Computed values

crystal & space group & functional & result \\
\hline
YZrRh & Pmmn & r²SCAN & unscreened plasma energy of free electrons 3.56 eV; least unscreened plasma energy over polarisations 1.68 eV; lowest plasmon 11.92 eV; plasmonic quality −ε1/ε2 at 633 nm 0.22; sunlight absorbed by an opaque piece 42 %; daylight through a 10 nm film 28 % \\
Sr2PdSn & #38 & r²SCAN & reflectance (450 nm) 51 %; reflectance (550 nm) 46 %; reflectance (633 nm) 52 %; reflectance (650 nm) 55 % \\